Task: estimate the HSE06+D3(BJ) result for a neutral selenium vacancy (site 2 of 5) in Sn2Ti2SSe7 (P1) (relative to the pure elements, supercell of 36 atoms) (remark: doubtful: it includes the strain energy of another functional's geometry).
Answer: ΔEf 0.34 eV

Task: estimate the HSE result for PbCO2Cl (110) (C2/m) (film thickness 4.1 Å).
Answer: calculated direct band gap 4.894 eV

Task: estimate the HSE result for cesium rubidium lead bromide (Cs3RbPb4Br12) (Im-3m).
Answer: mh* (harmonic average over directions) 0.173 m_e

Task: estimate the BEEF-vdW result for a neutral gallium-on-chromium antisite defect (6-fold site) in chromium gallium carbide (Cr3GaC2) (P6_3/mmc) (48 atoms/cell).
Answer: electronic density of states near the Fermi level (within about 0.4 eV) 0.783 states/eV per atom, spin polarization near the Fermi level 23.35 %, total spin magnetic moment of the cell 27.01 μB and maximum local spin moment 1.749 μB